Computed values

* bixbyite indium(III) oxide [Ia3̄], pair made of In-site Ti and O-site C, charge +2, spin 1/2, on the In site with 6 O at a mean 2.19 Å, about C1 symmetry, nucleus: In with 5 O at 2.12 to 2.16 Å, 3.46 Å from the atom with the most spin: DFT-HSE06 (remark: the isotropic part lacks core polarization) ¹¹⁵In HFC tensor principal value closest to zero 36.9 MHz, intermediate-magnitude principal value of the ¹¹⁵In hyperfine tensor 37.3 MHz, largest-magnitude principal value of the ¹¹⁵In hyperfine tensor 46.2 MHz